compound, space group, case, functional, remark, Mg Bader charge averaged over 4 atoms located 2.3 Å from the center of the defect [e], O Bader charge averaged over 4 atoms located 2.5 Å from the center of the defect [e], "Bader charge on a single Mg atom at 3.1 Å from the defect centre, the lower of 2 distinct values there [e]", average Bader charge of 3 Mg atoms 3.1 Å from the defect center (higher-valued of 2 types at that distance) [e], Bader charge of one O atom 3.3 Å from the defect center [e], Mg Bader charge averaged over 3 atoms located 3.7 Å from the center of the defect [e]
MgO, Fm-3m, "vacancy of Mg next to a vacancy of O, charge -2", r2SCAN meta-GGA, leaves out electrons in basins with no nucleus, 1.62, -1.65, 1.61, 1.67, -1.64, 1.67